Calculated properties

Au5 Ti1 (Cmmm); DFT (r2SCAN); frequency of the lowest Γ-point optical mode (negative values denote imaginary frequencies): 50.65 cm⁻¹
Cu1 Ga1 Rh1 Ti1 (F-43m), (111) biaxial strain, ε = -2.4%; PET-OMat-S (machine-learned potential); frequency of the lowest Γ-point optical mode (negative values denote imaginary frequencies): 98.10 cm⁻¹
YZrZn6 (P-6m2); MACE-MPA-0 (machine-learned potential); frequency of the lowest Γ-point optical mode (negative values denote imaginary frequencies): 50.89 cm⁻¹
Al4 Ga1 Ni1 (P4/mmm); PET-OMat-S (machine-learned potential); frequency of the lowest Γ-point optical mode (negative values denote imaginary frequencies): 131.5 cm⁻¹
In1 S2 Y1 (R-3m); DFT (LDA); frequency of the lowest Γ-point optical mode (negative values denote imaginary frequencies): 53.73 cm⁻¹
Mo1 O6 W1 (R3m); DFT-PBEsol; frequency of the lowest Γ-point optical mode (negative values denote imaginary frequencies): -25.59 cm⁻¹; ⟨ε∞⟩: 5.939; n_avg (long-wavelength limit, mean over directions): 2.437
α-Al4SiC4; DFT-PBEsol; frequency of the lowest Γ-point optical mode (negative values denote imaginary frequencies): 80.57 cm⁻¹
Bi1 Cs1 K1 Rb1 (F-43m); DFT-PBEsol; frequency of the lowest Γ-point optical mode (negative values denote imaginary frequencies): 39.17 cm⁻¹
MnAl5 (P-62m); DFT-PBEsol; frequency of the lowest Γ-point optical mode (negative values denote imaginary frequencies): 168.1 cm⁻¹
Cs2 O4 Pb1 Zn2 (C2/m); DFT (r2SCAN); frequency of the lowest Γ-point optical mode (negative values denote imaginary frequencies): -44.15 cm⁻¹; ⟨ε∞⟩: 4.388; n_avg (long-wavelength limit, mean over directions): 2.095
KNaCdSn (F-43m); DFT-PBEsol; frequency of the lowest Γ-point optical mode (negative values denote imaginary frequencies): 82.09 cm⁻¹
Cd1 Mg2 O4 Zn1 (I-42m), (001) biaxial strain, ε = +1.6%; DFT (r2SCAN); frequency of the lowest Γ-point optical mode (negative values denote imaginary frequencies): 127.9 cm⁻¹; ⟨ε∞⟩: 3.704; n_avg (long-wavelength limit, mean over directions): 1.925
B1 InAs, under uniaxial strain of -3% in the [110] direction; hybrid DFT (HSE06); frequency of the lowest Γ-point optical mode (negative values denote imaginary frequencies): 102.3 cm⁻¹
Al3 As3 Ga1 Sb1 (P3m1), (0001) biaxial strain, ε = -2.4%; PET-MAD-S 1.6 (machine-learned potential); frequency of the lowest Γ-point optical mode (negative values denote imaginary frequencies): 47.18 cm⁻¹
Ag3 Pd5 (Cmmm); DFT (r2SCAN); frequency of the lowest Γ-point optical mode (negative values denote imaginary frequencies): 86.30 cm⁻¹
chalcopyrite ZnSiP2 (I-42d), at 2.5 GPa; DFT-PBEsol; frequency of the lowest Γ-point optical mode (negative values denote imaginary frequencies): 96.95 cm⁻¹
Mn2 Os1 Si1 (Pmmm), ε_biax = +2.4% in the (100) plane, all other strains zero; DFT (r2SCAN) (remark: doubtful: the run may have ended in a false, metastable or unconverged electronic or spin state); frequency of the lowest Γ-point optical mode (negative values denote imaginary frequencies): 63.08 cm⁻¹
Pb4 S2 Sn1 Te3 (Cm); DFT (r2SCAN); frequency of the lowest Γ-point optical mode (negative values denote imaginary frequencies): 27.99 cm⁻¹
Hf2 Ru1 Zn1 (Fm-3m); DFT (LDA); frequency of the lowest Γ-point optical mode (negative values denote imaginary frequencies): 100.0 cm⁻¹
Si1 Ti1 (P4/mmm), fixed TiAl cell; PET-MAD-S 1.6 (machine-learned potential); frequency of the lowest Γ-point optical mode (negative values denote imaginary frequencies): 172.0 cm⁻¹
Ge3 S8 Sn1 (C2/m); PET-MAD-S 1.6+D3(BJ) (machine-learned potential); frequency of the lowest Γ-point optical mode (negative values denote imaginary frequencies): 30.39 cm⁻¹
As2 Cu1 Sn1 (I-42d); DFT (LDA); frequency of the lowest Γ-point optical mode (negative values denote imaginary frequencies): 64.23 cm⁻¹
Ca6 S5 Se1 (C2/m); DFT-PBEsol; frequency of the lowest Γ-point optical mode (negative values denote imaginary frequencies): 126.2 cm⁻¹; ⟨ε∞⟩: 5.317; n_avg (long-wavelength limit, mean over directions): 2.306
Sc2 Se3 (R-3c); PET-MAD-S 1.6 (machine-learned potential); frequency of the lowest Γ-point optical mode (negative values denote imaginary frequencies): 85.00 cm⁻¹; average lattice thermal conductivity at room temperature: 5.286 W m-1 K-1; κL perpendicular to c at room temperature: 4.640 W m-1 K-1; c-axis phonon thermal conductivity κph at room temperature: 6.580 W m-1 K-1; average κL at room temperature (isotopically pure): 5.386 W m-1 K-1